DFT results

r2SCAN meta-GGA run on Y2Ni3RuSi4 in P-4m2 finished: nearest-neighbour Ni–Si distance = 2.31 Å, nearest-neighbour Ru–Si distance = 2.36 Å, nearest-neighbour Y–Ni distance = 3.01 Å
r2SCAN meta-GGA run on Ra(IO3)2 in C2/c finished: nearest-neighbour I–O distance = 1.81 Å, nearest-neighbour Ra–O distance = 2.84 Å
r2SCAN meta-GGA run on SrCu3Si in Imma finished: nearest-neighbour Cu–Si distance = 2.34 Å, nearest-neighbour Sr–Cu distance = 3.07 Å
r2SCAN meta-GGA run on Pt2AgZn in P4/mmm finished: nearest-neighbour Pt–Zn distance = 2.63 Å, nearest-neighbour Ag–Ag distance = 2.84 Å
r2SCAN+U run on CdUF6 in Fm-3m finished: nearest-neighbour U–F distance = 2.19 Å, nearest-neighbour Cd–F distance = 2.22 Å
r2SCAN meta-GGA run on Y2PdIn8 in P4/mmm finished: nearest-neighbour Pd–In distance = 2.78 Å, nearest-neighbour In–In distance = 3.03 Å, nearest-neighbour Y–In distance = 3.23 Å
r2SCAN+rVV10 run on C6H4BaN2O5 in P-1 finished: nearest-neighbour C–H distance = 1.08 Å, nearest-neighbour O–N distance = 1.25 Å, nearest-neighbour C–O distance = 1.26 Å, nearest-neighbour C–N distance = 1.34 Å, nearest-neighbour C–C distance = 1.39 Å, nearest-neighbour Ba–O distance = 2.67 Å
r2SCAN+rVV10 run on TlSrBr3 in P21/m finished: nearest-neighbour Sr–Br distance = 2.96 Å, nearest-neighbour Tl–Br distance = 3.21 Å
r2SCAN meta-GGA run on Y2FeIrSi2 in P-4m2 finished: nearest-neighbour Fe–Si distance = 2.40 Å, nearest-neighbour Ir–Si distance = 2.40 Å, nearest-neighbour Y–Fe distance = 2.96 Å
r2SCAN+rVV10 run on Cs6HI2Cl3 in C2/m finished: nearest-neighbour Cs–Cl distance = 3.41 Å, nearest-neighbour Cs–H distance = 3.45 Å, nearest-neighbour Cs–I distance = 3.72 Å
r2SCAN+rVV10 run on C19H13ClN2O2 in P-1 finished: nearest-neighbour C–H distance = 1.08 Å, nearest-neighbour C–O distance = 1.21 Å, nearest-neighbour N–N distance = 1.36 Å, nearest-neighbour C–C distance = 1.37 Å, nearest-neighbour C–Cl distance = 1.75 Å
r2SCAN meta-GGA run on Zr2NbPd9 in P4/mmm finished: nearest-neighbour Nb–Pd distance = 2.80 Å, nearest-neighbour Pd–Pd distance = 2.80 Å, nearest-neighbour Zr–Pd distance = 2.82 Å